Simulation summary

Q: What does DFT (r2SCAN) give for PrPtAl (P-62m)?
A: The spread of the superconducting gap over the Fermi surface in r2SCAN is 43 %, the coherence length without defects in r2SCAN is 57 nm, the London penetration depth without defects is 84 nm, the product of λ and the phonons' mean square energy in r2SCAN is 188 meV² and the logarithmic mean energy of the phonons that couple in r2SCAN is 11.7 meV.

Task: estimate the DFT (r2SCAN) result for Ti4NbC4 (I4/m).
Answer: spread of the superconducting gap over the Fermi surface in r2SCAN 62 %, coherence length without defects in r2SCAN 202 nm, London penetration depth without defects in r2SCAN 65 nm, product of λ and the phonons' mean square energy in r2SCAN 1107 meV² and logarithmic mean energy of the phonons that couple in r2SCAN 34.0 meV

Task: estimate the DFT (r2SCAN) result for Pa5Hf (C2/m).
Answer: spread of the superconducting gap over the Fermi surface in r2SCAN 65 %, coherence length without defects in r2SCAN 223 nm, London penetration depth without defects in r2SCAN 51 nm, product of λ and the phonons' mean square energy 69 meV² and logarithmic mean energy of the phonons that couple in r2SCAN 9.6 meV

Q: What does DFT (r2SCAN) give for Er3Tl4 (R-3)?
A: The spread of the superconducting gap over the Fermi surface in r2SCAN is 21 %, the coherence length without defects in r2SCAN is 93 nm, the London penetration depth without defects in r2SCAN is 85 nm, the product of λ and the phonons' mean square energy in r2SCAN is 49 meV² and the logarithmic mean energy of the phonons that couple in r2SCAN is 5.5 meV.